Simulation summary

CuF3 (C2/m), sheet, 1 layer by r2SCAN+D3(BJ) => conduction band minimum below the vacuum level 8.40 eV
HfZr2TiN4 (P-6m2) by MACE-MPA-0 (machine-learned potential) => formation energy per atom -1.69 eV atom⁻¹
Zr₂Cu₂GeSiSb₂ (P4̄m2, No. 115), Zr_Ge× center, 32-atom cell, chemical potentials of the pure elements by PET-OMat-S (machine-learned potential) => defect formation enthalpy ΔH_f 1.64 eV
Ba₂AuCu(110) (Fm3̄m, No. 225), film thickness 11.0 Å by DFT (PBEsol) => E_surf 0.50 J m-2